Simulation summary

Mn-Co-Pt-Ni compound Mn₃Co₂Pt₃Ni₄ (space group P2/m), [100], [010] shear strain component = +3.38% by PET-OMat-S (machine-learned potential) → energy relative to the unstrained cell 4.673 meV/atom, shear stress 3.476 GPa
ordered InTe₀.₅S₀.₅ (space group Ima2), (001) biaxial strain, ε = +2.4% by PET-OMat-S (machine-learned potential) → energy relative to the unstrained cell 4.191 meV/atom, mean in-plane stress, positive in tension 0.886 GPa
zircon-type LuVO₄, uniaxial strain ∥ [110]: -0.5% by SevenNet-0 (machine-learned potential) → energy relative to the unstrained cell 0.081 meV/atom, uniaxial stress, positive in tension -0.386 GPa
uranium cobalt germanide UCo₆Ge₆ (space group P6/mmm), uniaxial strain ∥ [11-20]: +2.4% by MACE-MPA-0 (machine-learned potential) → energy relative to the unstrained cell 4.617 meV/atom, uniaxial stress, positive in tension 4.522 GPa
ordered Hg₀.₅Zn₀.₅Se (space group Cm), uniaxial strain ∥ [11-20]: +1.5% by PET-MAD-S 1.6 (machine-learned potential) → energy relative to the unstrained cell 0.858 meV/atom, uniaxial stress, positive in tension 0.709 GPa
Pd2In3 (space group P-3m1), -1% biaxial strain in the (10-10) plane by r²SCAN (remark: doubtful) → energy relative to the unstrained cell 2.388 meV/atom
uranium cobalt silicide UCo₂Si₂ (space group Fmmm), (001) biaxial strain, ε = +3% by MACE-MPA-0 (machine-learned potential) → energy relative to the unstrained cell 16.36 meV/atom, mean in-plane stress, positive in tension 5.840 GPa
rock-salt GaN, ε_biax = +1.5% in the (110) plane, all other strains zero by GGA-PBEsol → energy relative to the unstrained cell 7.438 meV/atom, mean in-plane stress, positive in tension 8.162 GPa
CaZn7O12 (space group Im-3), +3% biaxial strain in the (001) plane, other dimensions held by SevenNet-0 (machine-learned potential) → energy relative to the unstrained cell 14.03 meV/atom, mean in-plane stress, positive in tension 6.325 GPa
Ca2B2SiO7 (space group P-421m), +2% uniaxial strain along [100] by GGA-PBEsol → energy relative to the unstrained cell 3.047 meV/atom, uniaxial stress, positive in tension 4.903 GPa
indium telluride In₄Te₃ (space group Pnnm), (100) biaxial strain, ε = -3% by PET-OMat-S+D3(BJ) (machine-learned potential) → energy relative to the unstrained cell 11.93 meV/atom, mean in-plane stress, positive in tension -2.039 GPa
hafnium tin selenide HfSnSe₄ (space group P-3m1), (0001) biaxial strain, ε = +2% by r2SCAN+D3(BJ) → energy relative to the unstrained cell 8.667 meV/atom, mean in-plane stress, positive in tension 2.645 GPa
NiAs-type PtSn, [11-20], [1-100] shear strain component = +3.6% by PET-MAD-S 1.6 (machine-learned potential) → energy relative to the unstrained cell 2.242 meV/atom, shear stress 1.039 GPa
α-PbO2 (space group Pbcn), -0.8% uniaxial strain along [100] by GGA-PBEsol → energy relative to the unstrained cell 0.219 meV/atom, uniaxial stress, positive in tension -0.644 GPa
HgZn₃S₂Se₂ (space group R3m), ε_biax = +2% in the (0001) plane, all other strains zero by MACE-MPA-0 (machine-learned potential) → energy relative to the unstrained cell 6.603 meV/atom, mean in-plane stress, positive in tension 2.151 GPa
Ti-Ta-Ru compound Ti₅TaRu₆ (space group Cmmm), (100) biaxial strain, ε = -3% by PET-OMat-S (machine-learned potential) → energy relative to the unstrained cell 34.55 meV/atom, mean in-plane stress, positive in tension -13.07 GPa
cesium rubidium platinum hydride CsRbPtH₄ (space group I-4m2), uniaxial strain ∥ [100]: +1% by PET-OMAD-S (machine-learned potential) → energy relative to the unstrained cell 0.076 meV/atom, uniaxial stress, positive in tension 0.114 GPa
scandium tungsten oxide Sc₆WO₁₂ (space group R-3), (0001) biaxial strain, ε = +2.4% by r²SCAN (remark: doubtful: two programs disagree under PBEsol) → energy relative to the unstrained cell 11.96 meV/atom
lithium cadmium indium selenide LiCdInSe₃ (space group Cm), (010) biaxial strain, ε = +3% by GGA-PBEsol → energy relative to the unstrained cell 9.058 meV/atom, mean in-plane stress, positive in tension 1.798 GPa
Cr-Pd compound CrPd₃ (space group I4/mmm), (001) biaxial strain, ε = -1.6% by rMS-RPBEl (remark: doubtful) → energy relative to the unstrained cell 4.118 meV/atom, mean in-plane stress, positive in tension -2.927 GPa
cadmium zinc sulfide CdZn₅S₆ (space group R3), uniaxial strain ∥ [11-20]: +3% by Stillinger-Weber (force field) → energy relative to the unstrained cell 4.447 meV/atom, uniaxial stress, positive in tension 2.348 GPa
W-Co-Ir compound W₂CoIr (space group Pmma), (010) biaxial strain, ε = -2.25% by PET-MAD-S 1.6 (machine-learned potential) → energy relative to the unstrained cell 28.16 meV/atom, mean in-plane stress, positive in tension -14.85 GPa
scandium aluminum oxide Sc₃AlO (space group Pm-3m), (111) biaxial strain, ε = +3% by MACE-MPA-0 (machine-learned potential) → energy relative to the unstrained cell 18.90 meV/atom, mean in-plane stress, positive in tension 5.661 GPa
stannite Cu₂ZnGeSe₄ (space group I-42m), uniaxial strain ∥ [110]: +1% by GGA-PBEsol → energy relative to the unstrained cell 0.486 meV/atom, uniaxial stress, positive in tension 0.746 GPa
ordered In₀.₈Ga₀.₂N (space group I-4), (001) biaxial strain, ε = -1.2% by r2SCAN+D4 → energy relative to the unstrained cell 2.153 meV/atom, mean in-plane stress, positive in tension -2.006 GPa
lanthanum iron rhodium germanide La₂FeRhGe₄ (space group Amm2), ε_biax = +1.5% in the (010) plane, all other strains zero by GGA-PBEsol → energy relative to the unstrained cell 6.052 meV/atom, mean in-plane stress, positive in tension 3.397 GPa
KNaCu2TeSe (space group P-3m1), +3.6% shear strain between [11-20] and [1-100] by r²SCAN → energy relative to the unstrained cell 3.188 meV/atom, shear stress 1.185 GPa
niobium vanadium phosphide NbV₂P (space group Cmcm), ε_biax = -3% in the (001) plane, all other strains zero by r²SCAN (remark: doubtful) → energy relative to the unstrained cell 43.01 meV/atom
Ag6Ge2O7 (space group P21), +2% uniaxial strain along [001] by PET-OMAD-S (machine-learned potential) → energy relative to the unstrained cell 0.343 meV/atom, uniaxial stress, positive in tension 0.450 GPa
Sc₆AsN₅ (space group P31m), ε_biax = +1% in the (0001) plane, all other strains zero by SOGGA → energy relative to the unstrained cell 2.718 meV/atom, mean in-plane stress, positive in tension 2.984 GPa
ilmenite-type ZnSiO₃ (space group R-3), (10-10) biaxial strain, ε = -1% by r²SCAN → energy relative to the unstrained cell 2.386 meV/atom, mean in-plane stress, positive in tension -4.166 GPa
Mg6Zn3HgS2Te8 (space group Cm), +2% biaxial strain in the (100) plane by r²SCAN → energy relative to the unstrained cell 3.957 meV/atom, mean in-plane stress, positive in tension 0.966 GPa